Simulation summary

Ga3PAs2 in Pmm2 by PBEsol => effective mass of electrons 0.05 m_e
gamma-Si3N4 in Fd-3m by GFN1-xTB (tight binding) => effective mass of electrons 1.05 m_e [experiment: Si3N4 (amorphous): electron mass = 0.5 m_e (film, approximate value)]
Mo2SSe2Te in No. 156, +1.5% (0001) biaxial strain by rev-vdW-DF2 => effective mass of electrons 0.65 m_e
NbWReS6, 2D sheet, biaxial in-plane strain ε = +3.6% by r2SCAN (remark: doubtful) => effective mass of electrons 1.09 m_e
tetragonal lead titanate, -1.6% (110) biaxial strain by LDA (remark: doubtful) => effective mass of electrons 0.68 m_e
LuTaO4 (lutetium tantalate) in No. 31 by r2SCAN => effective mass of electrons 1.03 m_e
h-boron nitride in No. 194 by GFN1-xTB (tight binding) => effective mass of electrons 0.71 m_e
BaSrHf2O6 in P4/mmm, at 6 GPa by PBE => effective mass of electrons 0.47 m_e